Computed values

SrPb5Te6 (strontium lead telluride) (C2/m), at a pressure of 1.5 GPa; DFT-PBEsol (remark: doubtful); low-frequency dielectric constant 74.2
Al3GaP2As2 (Amm2), -0.8% uniaxial strain along [100]; DFT-PBEsol; low-frequency dielectric constant 11.7
Gd2S3-type Sc2O3 (Pnma); DFT-r2SCAN; low-frequency dielectric constant 30.4; vs lab value: Sc2O3 (bixbyite, Ia-3): static permittivity = 14
BaTe3 (P-421m); DFT-PBEsol (remark: doubtful); low-frequency dielectric constant 52.2
Mg2CdZnS4 (magnesium cadmium zinc sulfide) (Cm); DFT-PBEsol; low-frequency dielectric constant 8.0
Mg2SiO4 (magnesium orthosilicate) (I-42d), at a pressure of 6 GPa; DFT-r2SCAN; low-frequency dielectric constant 7.8; vs lab value: Mg2SiO4 (forsterite, Pnma) at ambient pressure: static permittivity = 6.2 (298 K)
ordered ZnS0.75Te0.25 (I-42m); DFT-r2SCAN; low-frequency dielectric constant 9.4
GeO2 (germania) (P2_1/c); DFT-r2SCAN; low-frequency dielectric constant 5.2; vs lab value: GeO2 (phase not stated): static permittivity = 7.44 (in the basal plane, 298 K, infrared)
Ba3STe2 (P-3m1); DFT-PBEsol; low-frequency dielectric constant 13.9
RbKAuAs (rubidium potassium gold arsenide) (P2_1/m), biaxial ε∥ = -0.75%, (010) plane; DFT-PBEsol (remark: doubtful); low-frequency dielectric constant 12.7
CaHOBr (P6_3mc); DFT-PBEsol; low-frequency dielectric constant 7.7
LiLa2CuO2Te2 (P-4m2); r2SCAN+D4; low-frequency dielectric constant 17.3
RbMg4SbBi2 (P4/mmm); DFT (LDA) (remark: doubtful); low-frequency dielectric constant 18.5
HfPtO4 (hafnium platinum oxide) (I4_1md); DFT-PBEsol (remark: doubtful); low-frequency dielectric constant 18.8
MgLi2GeSe3S (P1); DFT-r2SCAN; low-frequency dielectric constant 7.2
LaPdSb (lanthanum palladium antimonide) (F-43m); DFT-PBEsol (remark: doubtful); low-frequency dielectric constant 20.6